At the PBEsol level, TiO$_{2}$(B) (C2/m) ([010] axis strained uniaxially by -1.5%) shows an energy relative to the unstrained structure of 2.200 meV/atom and a uniaxial stress (+ tensile, − compressive) of -3.664 GPa.